Simulation summary

When the aqueous F⁻ etching step breaking the Si-O bond of SiH(CH3)2-OSiH3 (silylated oxide or low-k film cluster model) (3 further explicit waters, etchant at 1 mol/L, associative path) is calculated with r2SCAN-D4/SMD//B3LYP-D4 (remark: this method missed its lab check; the change with temperature is unreliable), the log10 of the reaction rate per bond in 1/s from the Eyring equation at 80 °C with 1 M etchant is 1.7.
When hydrolysis of the Si–N bond in the silicon nitride cluster model SiF3-N(SiH3)2 by water in aqueous solution (6 further explicit waters, in pure water, associative path) is calculated with ωB97M-V/C-PCM//B3LYP-D4 (remark: this method missed its lab check; the change with temperature is unreliable; the vibrations don't confirm a saddle; ωB97M-V's Si-N barriers are far below those from measured etch rates), the lg(k/s⁻¹) per bond from Eyring theory in pure H2O at 80 °C is 6.1 and the lg(k/s⁻¹) per bond from Eyring theory in pure H2O at 160 °C is 5.7.
When the aqueous cleavage of the Si-O bond of Si(OSiH3)2(CH3)-OSiH3 (a cluster model of a low-k organosilicate) by water (helped by F⁻) (3 further explicit waters, etchant at 1 mol/L, associative path) is calculated with LC-ωPBE-D3(BJ)/SMD//B3LYP-D4 (remark: this method missed its lab check; the change with temperature is unreliable), the log10 of the reaction rate per bond in 1/s from the Eyring equation at 80 °C with 1 M etchant is -3.0.
When aqueous etching of the Hf-O bond in a Hf(OH)3-OAl(OH)2(H2O) cluster modelling doped or mixed HfO2 by HF assisted by H3O⁺ (3 further explicit waters, etchant at 1 mol/L, its parts already together, a path on which the metal first binds the new group) is calculated with ωB97M-V/C-PCM//B3LYP-D4 (remark: this method missed its lab check; the change with temperature is unreliable; the metal has fewer neighbors than in many solids, so may react far more easily than its film; the metal may hold too few waters; ωB97M-V's barriers on metals are below measured ones; forms with a further bridge, which can be much lower, were left out), the log10 of the Eyring rate constant per bond (s⁻¹) at 80 °C and 1 M preassociated etchant is 4.5.